Simulation summary

H2O* → OH* + H* on Ru(10-15) precovered with 0.6 cymene nm⁻², 1.69 nm² cell, cymene: p-cymene by harmonic transition-state theory on RPBE//rev-vdW-DF2 (remark: the search may have missed a lower arrangement of the layer; any barrier to entering the layer is left out) => log10 of the reaction probability per collision from the gas (300 °C, if the layer doesn't block it) -7.0
reaction Ir(EtCp)(cod)* → Ir(cyclo[CCH2CH2CHCHCH2CH2CH])(EtCp)* + H* on Ir(111) precovered with 3.7 CO per nm², 1.61 nm² cell, cod: 1,5-cyclooctadiene by harmonic transition-state theory on r2SCAN+rVV10//rev-vdW-DF2 (remark: the same calculation in rev-vdW-DF2 missed its lab check on clean surfaces' barriers; any barrier to entering the layer is left out; may be too fast, as any rise to the separated fragments isn't counted) => log10 of the reaction probability per collision from the gas (300 °C, if the layer doesn't block it) 0.0
MoCl4* → MoCl3* + Cl* on Mo(110) already carrying 10.7 × 10¹⁴ NH/cm², supercell area of 1.12 nm² by harmonic transition-state theory on optB88-vdW//rev-vdW-DF2 (remark: the same calculation in rev-vdW-DF2 missed its lab check on clean surfaces' barriers; may be too fast, as any rise to the separated fragments isn't counted) => log10 of the reaction probability per collision from the gas (300 °C, if the layer doesn't block it) 0.0
dissociation of adsorbed CH3CH(CH3)OH into adsorbed CH3CH(CH3)O and H on the Rh(111) surface precovered with 1.9 MeCp ligands per nm², supercell area of 1.57 nm² by harmonic transition-state theory on RPBE//rev-vdW-DF2 (remark: any barrier to entering the layer is left out; may be too fast, as any rise to the separated fragments isn't counted) => log10 of the reaction probability per collision from the gas (300 °C, if the layer doesn't block it) -12.2